With DD-PBE0 on HSE06 geometries, we obtain for the complex formed by a Hf dopant on an Al site and a Zn dopant on an Al site in AlN (charge -1, spin 1/2, about Cs symmetry, nucleus: N with 4 Al at 1.87 to 1.90 Å, 3.55 Å from the atom with the most spin) an isotropic ¹⁴N hyperfine coupling a of 24.6 MHz, an axial ¹⁴N hyperfine coupling b (A∥ = a + 2b) of 1.52 MHz, a quadrupole coupling eQVzz/h of ¹⁴N of 0.11 MHz and a net spin on the atom (in its Voronoi cell) of 0.045 electrons.